DFT results

ordered Ba0.5Ca0.5Te2 (space group No. 97)
functional: r²SCAN+rVV10
bulk modulus K: 36 GPa